Calculated properties

Within ωB97M-V//ωB97X-D3(BJ), the gas-phase ion-pair formation e⁻ + SnCl3(NMe2) → SnCl3⁻ + NMe2⁺ + e⁻ (remark: not checked against measurements; a ground state's spin is unsure; the ion is taken intact, though it has a lower isomer) is found to have a thermochemical onset at 0 K of 7.21 eV.

Within r2SCAN-D4//ωB97X-D3(BJ), the gas-phase dissociative electron attachment e⁻ + Ir(hfac)(CO)2 → Ir(CO)2⁻ + hfac (hfac: hexafluoroacetylacetonato) (remark: not checked against measurements) is found to have a thermochemical onset at 0 K of 2.60 eV.

the H-loss channel forming TiF⁻ in DEA to gaseous TiHF was studied in PBE0-D3(BJ)//ωB97X-D3(BJ) (remark: not checked against measurements), where its thermochemical onset at 0 K equals 1.86 eV.

Cl⁺ fragment ion production via e⁻ + ClCO → CO + Cl⁺ + 2e⁻ in the gas phase was studied in CCSD(T)//ωB97X-D3(BJ) (remark: not checked against measurements), where its thermochemical onset at 0 K equals 13.11 eV.